First-principles data

Fe2Ga (I4/mcm) by HSE => E_form 0.11 eV atom⁻¹
AgAlGeS4 (I-4) by HSE => E_form -0.66 eV atom⁻¹
Ba3GaO (Pm-3m) by DFT-LDA => E_form -1.26 eV atom⁻¹
Hf3ZrO (Pm-3m) by MACE-MPA-0 (machine-learned potential) => E_form -1.11 eV atom⁻¹
MgCdZn5O7 (R3m) by r²SCAN => E_form -1.71 eV atom⁻¹
2H-tungsten diselenide by HSE06+D3(BJ) (remark: doubtful: it includes the strain energy of another functional's geometry) => E_form -0.61 eV atom⁻¹; vs measured: formation enthalpy -190.2 kJ/mol (298.15 K, third-law evaluation of vapour pressures at 1173-1423 K, uncertainty 10 kJ/mol, Knudsen effusion)
LaOH (F-43m) by DFT-LDA => E_form -2.42 eV atom⁻¹
Au4Ca4BiSb3 (P-43m) by GGA-PBEsol => E_form -0.81 eV atom⁻¹
Sc4OSe3 (Cmmm) by r²SCAN => E_form -2.00 eV atom⁻¹
YNi2GeSb (I4mm) by HSE => E_form -0.73 eV atom⁻¹
Hf2Ta3NbN6 (P-6m2) by PET-OMAD-S (machine-learned potential) => E_form -1.50 eV atom⁻¹
Y2Ir2Cd (Immm) by DFT-LDA (remark: doubtful: it includes the strain energy of another functional's geometry) => E_form -0.65 eV atom⁻¹
TlSiP (R3m) by GGA-PBEsol => E_form 0.19 eV atom⁻¹
CdZn3S3Se (Pmm2) by WC => E_form -0.77 eV atom⁻¹
Sn2Ge3SeTe4 (R3m) by rVV10 => E_form -0.22 eV atom⁻¹
MgY2O4 (Fd-3m) by MACE-MPA-0 (machine-learned potential) => E_form -3.30 eV atom⁻¹